PBEsol on HSE06 geometries gives Sc on Zr's site next to a vacancy of O in monoclinic ZrO2 (space group P21/c) (charge +2, spin 1/2, on the O site with 3 Zr at a mean 2.09 Å, about C1 symmetry, nucleus: Zr with 7 O at 2.03 to 2.27 Å, 2.22 Å from the atom with the most spin) (remark: the isotropic part lacks core polarization) a ⁹¹Zr anisotropic hyperfine coupling constant b (A∥ = a + 2b) of -0.53 MHz.